Formula & System & Functional & Remark & ⁷⁵As isotropic hfcc [MHz] & ⁷⁵As dipolar hyperfine coupling A_dip (A∥ = A_iso + 2A_dip) [MHz] \\
\hline
ZB AsGa & W_i, charge +2, spin 1, about C3v symmetry, nucleus: As with 4 Ga at 2.38 to 2.47 Å, 5.07 Å from the atom with the most spin, mean of 3 alike & r²SCAN on HSE06 geometries & the isotropic part lacks core polarization; in a test radical the isotropic part was over 25% off the all-electron value & 18.0 & 3.95 \\